Simulation summary

According to PBEsol, Ni2AgAl3 [No. 65] has a heat of formation of -0.42 eV atom⁻¹.
At the PBEsol level, YScCu4 [C2/m] shows a bulk modulus of 94 GPa.
According to PET-MAD-S 1.6 (machine-learned potential), KBrF2 [C2/m] has a V/N of 23.1 A^3/atom.
At the LDA level, 1T-ZrTe2 [P-3m1] (+3% uniaxial strain along [11-20]) shows a V/N of 29.0 A^3/atom.